{"compound": "trigonal CaZn2Bi2(11-20) surface", "space_group": "P-3m1", "system": "film 9.1 angstroms in thickness", "method": "vdW-DF3-opt2", "calculated minimum direct energy gap [eV]": 0.421}
{"compound": "trigonal TaMoS3Se", "space_group": "P3m1", "system": "neutral Mo antisite on the S site (Mo_S) (site 3 of 6), 36-site supercell, all Δμ = 0 relative to the elemental phases", "method": "HSE06", "remark": "doubtful: it includes the strain energy of another functional's geometry", "ΔE_f [eV]": 3.91}